Computed values

Within r²SCAN+rVV10, the etch step (*N)2Si(OH)2 + H2O(g) + H2O(g) → (*N)Si(OH)3 + *NH + H2O(g) (H2O breaking the Si-N back bond, with a second H2O as the proton's relay; once the site has reacted with 1 H2O) on (10-10) face of beta-Si3N4 carrying 4.5 NH2 and 4.5 NH groups per square nanometer (1.32 nm² cell) (remark: charges from the smooth valence density) is found to have a Bader charge on the reacting N in the TS of -2.12 e and a Bader charge on the reacting Si in the TS of 3.12 e.